Simulation summary

Compound, Symmetry, Case, Theory, Result
CrBr2, P42/mnm, "(001) surface, 7.5 Å film", DFT (r2SCAN), average nearest-neighbor distance ⟨d_NN⟩ 2.554 angstrom; slab thickness between the outermost nuclei 5.554 angstrom; shortest interatomic distance d_min 2.488 angstrom
(110)-oriented Hf2FeCu surface, Fm-3m, 8.9 Å thick film, DFT (r2SCAN), average nearest-neighbor distance ⟨d_NN⟩ 2.637 angstrom; slab thickness between the outermost nuclei 6.781 angstrom; shortest interatomic distance d_min 2.571 angstrom
(110)-oriented Zr2NbRh surface, P4/mmm, 7.0 Å thick film, DFT (r2SCAN), average nearest-neighbor distance ⟨d_NN⟩ 2.800 angstrom; slab thickness between the outermost nuclei 4.676 angstrom; shortest interatomic distance d_min 2.675 angstrom
ScAu, -, "(110) film, about 14 Å thick, with Li for the outermost Sc", DFT-PBEsol, average nearest-neighbor distance ⟨d_NN⟩ 2.794 angstrom; distance between the outermost atomic planes 11.58 angstrom; substituent–host NN distance in the slab 2.905 angstrom
V5Pd7, C2/m, "(110) surface, 10.3 Å film", DFT (r2SCAN), average nearest-neighbor distance ⟨d_NN⟩ 2.492 angstrom; slab thickness between the outermost nuclei 9.361 angstrom; shortest interatomic distance d_min 2.311 angstrom
(10-10)-oriented La3Pt2NiIn3 surface, P-62m, 19.7 Å thick film, DFT (r2SCAN), average nearest-neighbor distance ⟨d_NN⟩ 2.883 angstrom; slab thickness between the outermost nuclei 18.37 angstrom; shortest interatomic distance d_min 2.679 angstrom
Zr4GaSi, -, "(101)-oriented film, ≈8-Å-thick layer with the outermost Ga substituted by Sn, indices in the ordered crystal's lattice basis", DFT-PBEsol, average nearest-neighbor distance ⟨d_NN⟩ 2.747 angstrom; distance between the outermost atomic planes 7.071 angstrom; substituent–host NN distance in the slab 2.942 angstrom
(110)-oriented Rb2MgCdF6 surface, Fm-3m, 6.0 Å thick film, hybrid DFT (HSE06), average nearest-neighbor distance ⟨d_NN⟩ 2.113 angstrom; slab thickness between the outermost nuclei 5.769 angstrom; shortest interatomic distance d_min 1.878 angstrom
Cu2AsCl, P3m1, "(11-20) surface, 5.0 Å film", DFT (r2SCAN), average nearest-neighbor distance ⟨d_NN⟩ 2.307 angstrom; slab thickness between the outermost nuclei 3.947 angstrom; shortest interatomic distance d_min 2.133 angstrom
ScSiSe3, R-3, "2D sheet, 2-layer slab", r2SCAN+D3(BJ), average nearest-neighbor distance ⟨d_NN⟩ 2.367 angstrom; distance between the outermost atomic planes 10.10 angstrom; average interlayer spacing 6.662 angstrom
(001)-oriented Ta2WMo6 surface, C2/m, 9.8 Å thick film, DFT (r2SCAN), average nearest-neighbor distance ⟨d_NN⟩ 2.591 angstrom; slab thickness between the outermost nuclei 8.723 angstrom; shortest interatomic distance d_min 2.511 angstrom
(10-10)-oriented La2Ir surface, P-3m1, 10.9 Å thick film, DFT (r2SCAN), average nearest-neighbor distance ⟨d_NN⟩ 2.791 angstrom; slab thickness between the outermost nuclei 9.093 angstrom; shortest interatomic distance d_min 2.722 angstrom
(010)-oriented NiCu4Al2 surface, Cm, 8.9 Å thick film, DFT (r2SCAN), average nearest-neighbor distance ⟨d_NN⟩ 2.455 angstrom; slab thickness between the outermost nuclei 7.309 angstrom; shortest interatomic distance d_min 2.366 angstrom
PdF4, -, "(100)-oriented film, t ≈ 12 Å, outermost F atoms replaced with Cl", DFT-PBEsol, average nearest-neighbor distance ⟨d_NN⟩ 1.913 angstrom; distance between the outermost atomic planes 11.86 angstrom; substituent–host NN distance in the slab 2.179 angstrom
(10-10)-oriented Sc2Au3In surface, P-3m1, 4.1 Å thick film, DFT (r2SCAN), average nearest-neighbor distance ⟨d_NN⟩ 2.787 angstrom; slab thickness between the outermost nuclei 2.679 angstrom; shortest interatomic distance d_min 2.715 angstrom
KGeTe3, P-1, "(001) surface, 6.5 Å film", hybrid DFT (HSE06), average nearest-neighbor distance ⟨d_NN⟩ 2.846 angstrom; slab thickness between the outermost nuclei 4.044 angstrom; shortest interatomic distance d_min 2.664 angstrom
Hf4Ru3Ir, -, "(100)-oriented film, approximately 11 Å thick, {110} in cubic notation, with iron replacing the outermost ruthenium", DFT-PBEsol, average nearest-neighbor distance ⟨d_NN⟩ 2.680 angstrom; distance between the outermost atomic planes 9.131 angstrom; substituent–host NN distance in the slab 2.506 angstrom
(101)-oriented PdTl2 surface, I4/mcm, 4.4 Å thick film, DFT (r2SCAN), average nearest-neighbor distance ⟨d_NN⟩ 2.819 angstrom; slab thickness between the outermost nuclei 3.585 angstrom; shortest interatomic distance d_min 2.804 angstrom
(001)-oriented TiVO4 surface, P2_1/m, 17.9 Å thick film, hybrid DFT (HSE06), average nearest-neighbor distance ⟨d_NN⟩ 1.765 angstrom; slab thickness between the outermost nuclei 16.56 angstrom; shortest interatomic distance d_min 1.669 angstrom
(010)-oriented YRh2Bi2 surface, Pmmn, 4.7 Å thick film, DFT (r2SCAN), average nearest-neighbor distance ⟨d_NN⟩ 2.690 angstrom; slab thickness between the outermost nuclei 2.637 angstrom; shortest interatomic distance d_min 2.578 angstrom
Au2InSn, -, "(100)-oriented film, t_film ≈ 8 Å, surface ∥ parent {11-20}_hex, Bi replacing the outermost In", DFT-PBEsol, average nearest-neighbor distance ⟨d_NN⟩ 2.809 angstrom; distance between the outermost atomic planes 6.971 angstrom; substituent–host NN distance in the slab 2.915 angstrom
La4PdNi, P4/mcc, "(101) surface, 9.5 Å film", DFT-PBEsol, average nearest-neighbor distance ⟨d_NN⟩ 2.811 angstrom; slab thickness between the outermost nuclei 7.843 angstrom; shortest interatomic distance d_min 2.717 angstrom
(010)-oriented TaNbAsP surface, Cm, 5.1 Å thick film, DFT (r2SCAN), average nearest-neighbor distance ⟨d_NN⟩ 2.477 angstrom; slab thickness between the outermost nuclei 3.515 angstrom; shortest interatomic distance d_min 2.389 angstrom
V4C2PS, P-6m2, "(11-20) surface, 4.6 Å film", DFT-PBEsol, average nearest-neighbor distance ⟨d_NN⟩ 2.066 angstrom; slab thickness between the outermost nuclei 3.795 angstrom; shortest interatomic distance d_min 1.962 angstrom
(101)-oriented Ti5Rh4Pt surface, P4/mmm, 8.6 Å thick film, DFT (r2SCAN), average nearest-neighbor distance ⟨d_NN⟩ 2.541 angstrom; slab thickness between the outermost nuclei 7.553 angstrom; shortest interatomic distance d_min 2.497 angstrom
(10-10)-oriented Ti3N surface, R-3c, 5.9 Å thick film, DFT (r2SCAN), average nearest-neighbor distance ⟨d_NN⟩ 1.995 angstrom; slab thickness between the outermost nuclei 4.347 angstrom; shortest interatomic distance d_min 1.916 angstrom
(010)-oriented Ca3Cu2O5 surface, Immm, 3.8 Å thick film, DFT (r2SCAN), average nearest-neighbor distance ⟨d_NN⟩ 2.009 angstrom; slab thickness between the outermost nuclei 2.488 angstrom; shortest interatomic distance d_min 1.879 angstrom
TlMnAsI6, P312, "(11-20) surface, 11.0 Å film", DFT-PBEsol, average nearest-neighbor distance ⟨d_NN⟩ 2.788 angstrom; slab thickness between the outermost nuclei 11.10 angstrom; shortest interatomic distance d_min 2.649 angstrom
NiSe, P-3m1, "2D sheet, 4-layer slab", r2SCAN+rVV10, average nearest-neighbor distance ⟨d_NN⟩ 2.304 angstrom; distance between the outermost atomic planes 21.68 angstrom; average interlayer spacing 6.169 angstrom
(010)-oriented RhPtGe2 surface, Pmn2_1, 16.6 Å thick film, DFT (r2SCAN), average nearest-neighbor distance ⟨d_NN⟩ 2.457 angstrom; slab thickness between the outermost nuclei 15.69 angstrom; shortest interatomic distance d_min 2.428 angstrom
(100)-oriented rutile GeO2 surface, P4_2/mnm, 4.4 Å thick film, DFT (r2SCAN), average nearest-neighbor distance ⟨d_NN⟩ 1.816 angstrom; slab thickness between the outermost nuclei 4.101 angstrom; shortest interatomic distance d_min 1.813 angstrom
OsOF3, Cmcm, "2D sheet, 2-layer slab", r2SCAN+D3(BJ), average nearest-neighbor distance ⟨d_NN⟩ 1.873 angstrom; distance between the outermost atomic planes 7.774 angstrom; average interlayer spacing 4.050 angstrom